{"compound": "ordered GaTe0.5S0.5", "system": "freestanding sheet", "method": "GGA-PBE", "remark": "doubtful", "electron affinity [eV]": 4.09}
{"compound": "Mg5CdO6", "space_group": "No. 12", "system": "(100) facet, 13.9-Å-thick slab", "method": "r²SCAN", "electron affinity [eV]": 3.02}
{"compound": "wurtzite AlAs", "space_group": "P63mc", "system": "(10-10) surface, 13.9 Å film", "measured": "AlAs (F-43m): electron affinity = 3.5 eV (300 K)", "method": "WC", "electron affinity [eV]": 3.95}
{"compound": "chalcopyrite copper indium selenide", "system": "(110) facet, 4.1-Å-thick slab", "measured": "CuInSe2 (chalcopyrite, I-42d): electron affinity = 4.6 eV (300 K)", "method": "r²SCAN", "electron affinity [eV]": 3.85}
{"compound": "MgZnCl4", "space_group": "P2/m", "system": "sheet, 1 layer", "method": "RPBE+D3", "electron affinity [eV]": 3.13}
{"compound": "ordered GeSe0.5Te0.5", "space_group": "No. 26", "system": "freestanding sheet, 3 layers thick", "method": "r2SCAN+rVV10", "remark": "doubtful: the cells may differ in a second way, such as a distortion that only some of them made, so their differences needn't come from the stated change", "electron affinity [eV]": 3.67}
{"compound": "GaAlNAs", "space_group": "R3m", "system": "(11-20) surface, 3.5 Å film", "method": "GGA-PBE", "electron affinity [eV]": 3.27}
{"compound": "sinoite (disilicon dinitride oxide)", "system": "(110) facet, 18.8-Å-thick slab", "method": "PBE0@PBE", "electron affinity [eV]": 2.06}
{"compound": "ordered GaTe0.5Se0.5", "system": "freestanding sheet", "method": "HSE", "remark": "doubtful", "electron affinity [eV]": 3.51}
{"compound": "BiSb3SeSTe4", "system": "sheet", "method": "DFT-LDA", "electron affinity [eV]": 4.61}
{"compound": "alpha-PbF2", "space_group": "Pnma", "system": "(010) surface, 3.9 Å film", "method": "PBE0@PBE", "electron affinity [eV]": 1.69}
{"compound": "ordered AlP0.5As0.5", "space_group": "No. 160", "system": "(11-20) facet, 3.9-Å-thick slab", "method": "GGA-PBEsol", "electron affinity [eV]": 3.83}
{"compound": "GaAlP2", "space_group": "I-42d", "system": "(110) surface, 3.9 Å film", "method": "GGA-PBEsol", "electron affinity [eV]": 3.86}
{"compound": "ordered Si1.5Ge0.5C", "space_group": "No. 20", "system": "(110) facet, 9.1-Å-thick slab", "method": "HSE06@PBE", "electron affinity [eV]": 3.99}
{"compound": "CaHfO2F2", "space_group": "No. 160", "system": "(11-20) facet, 3.7-Å-thick slab", "method": "HSE06@PBE", "electron affinity [eV]": 1.22}
{"compound": "lanthanum copper oxyselenide (LaCuOSe)", "space_group": "No. 129", "system": "(100) facet, 8.1-Å-thick slab", "method": "GGA-PBEsol", "electron affinity [eV]": 2.25}